Calculated properties

When Ti2BiNaO6 [P4mm] is calculated with MACE-MPA-0 (machine-learned potential) (remark: doubtful: it relaxed to a cell whose proportions differ from the given one's by over 8%), the lowest optical phonon at the zone centre (negative if imaginary) is 88.05 cm⁻¹.
We ran BLYP on a 2D sheet of CdBr2 (ΔL/L0 = +2% along the in-plane direction orthogonal to a shortest lattice vector, other dimensions clamped) and found that its lowest optical phonon at the zone centre (negative if imaginary) is 60.65 cm⁻¹.
When Pt4ZrHfTi2La2 [C222] is calculated with hybrid DFT (HSE06), the lowest optical phonon at the zone centre (negative if imaginary) is 66.80 cm⁻¹.
We ran hybrid DFT (HSE06) on FeTi7N2 [Fm-3m] (remark: not the ground state; doubtful) and found that its lowest optical phonon at the zone centre (negative if imaginary) is 63.56 cm⁻¹.
When HgAg2SiSeTe3 [Cm] is calculated with DFT (PBEsol), the lowest optical phonon at the zone centre (negative if imaginary) is 21.15 cm⁻¹.
When SnTi2ZrS8 [P2] is calculated with GFN1-xTB (tight binding) (remark: doubtful: it relaxed to a cell whose proportions differ from the given one's by over 8%), the lowest optical phonon at the zone centre (negative if imaginary) is 72.50 cm⁻¹.
Experiment gives TaPb2ScO6 (perovskite) a refractive index of 2.471 (single crystal, at 633 nm, prism critical angle). When TaPb2ScO6 [P21/c] is calculated with DFT (PBEsol), the lowest optical phonon at the zone centre (negative if imaginary) is -25.42 cm⁻¹, the mean electronic relative permittivity is 6.742 and the long-wavelength refractive index (mean over directions) is 2.596.
We ran SevenNet-l3i5 (machine-learned potential) on W5S6 [P-31c] and found that its lowest optical phonon at the zone centre (negative if imaginary) is -83.23 cm⁻¹.
We ran MACE-MPA-0 (machine-learned potential) on Ni2Ca3O6 [R-3c] and found that its lowest optical phonon at the zone centre (negative if imaginary) is 114.5 cm⁻¹.
We ran MACE-MPA-0 (machine-learned potential) on IrIn3O6 [R-3] and found that its lowest optical phonon at the zone centre (negative if imaginary) is 93.53 cm⁻¹.
We ran PET-MAD-S 1.6 (machine-learned potential) on KCsH2Cl4 [I422] and found that its lowest optical phonon at the zone centre (negative if imaginary) is 38.71 cm⁻¹.
When MnBa2TeO6 [P4/mmm] is calculated with MACE-MPA-0 (machine-learned potential), the lowest optical phonon at the zone centre (negative if imaginary) is 72.04 cm⁻¹.